{"formula": "amorphous Si3N4 with 4.3 NH2 and 4.3 NH per nm²", "case": "reaction NH2* + CF3C2H4SH → C3H4F3S* + NH3, 1.16 nm² cell, gas at 10 Pa", "xc": "transition-state theory on HSE06-D3(BJ)//r2SCAN+rVV10", "remark": "not checked against measurements; its edge-sharing tetrahedra may be unusually reactive; one patch of a glass that a learned potential made; the slab has a lower form", "Arrhenius activation energy of desorption of the gaseous product (250 °C) [eV]": 0.44, "log10 of the rate constant of desorption of the gaseous product in s⁻¹ (250 °C)": 10.6}
{"formula": "amorphous HfO2 with 6.7 OH/nm²", "case": "reaction O-H* + SiMe3(NMe2) → O-SiMe3* + HNMe2 (SiMe3(NMe2) = (dimethylamino)trimethylsilane), 1.19 nm² cell, gas at 10 Pa", "xc": "transition-state theory on HSE06-D3(BJ)//r2SCAN+rVV10", "remark": "not checked against measurements; one patch of a glass that a learned potential made; other bonds change too", "Arrhenius activation energy of desorption of the gaseous product (250 °C) [eV]": 0.62, "log10 of the rate constant of desorption of the gaseous product in s⁻¹ (250 °C)": 10.7}